First-principles data

orthorhombic La2IrPt3Ga4 (C222), Pb at the Ga position (Pb_Ga) (site 2 of 3), 1/12 substitution | DFT-r2SCAN | cell parameter a 6.085 Å | b-axis lattice constant 6.091 Å | unit-cell edge length c 10.60 Å | mean distance between the dopant and its 4 nearest neighbours 2.741 Å | volume change per atom 1.924 %
trigonal Rb4K2AsBi (P3m1) | DFT-PBEsol | ΔE_f -0.31 eV atom⁻¹
hexagonal VCu2(11-20) slab (P6/mmm), film thickness 8.3 Å | DFT-HSE06 | work function Φ 4.77 eV
Y2FeIn8 (Cmmm), Hg substituting for In (site 2 of 3), 1 in 24 | DFT-PBEsol (remark: doubtful) | average DOS within approximately ±0.4 eV of the Fermi level 0.519 states/eV per atom | spin polarization near the Fermi level -9.58 % | maximum atom-resolved spin moment 1.627 Bohr magnetons
monoclinic OsRuP4 (P2/m), Mn at the Ru position (Mn_Ru), 1/8 substitution | PBEsol+DMFT | maximum PM-phase persistent d-shell moment 1.560 Bohr magnetons | maximum equal-time d-shell moment 2.227 Bohr magnetons
Sr2Pd2Zn3 (C2/m), (110) surface, 11.4 Å film | DFT-r2SCAN | γ_surf 1.01 J/m^2
hexagonal Pt2BiSb (P-6m2), neutral O in an interstitial position (O_i), supercell of 32 atoms | DFT-r2SCAN | average DOS within approximately ±0.4 eV of the Fermi level 0.465 states/eV per atom
tetragonal SmRh2Ge2 (I4/mmm) | DFT-HSE06 | average DOS within approximately ±0.2 eV of the Fermi level 0.393 states/eV per atom | spin polarization near the Fermi level 41.32 % | maximum atom-resolved spin moment 5.796 Bohr magnetons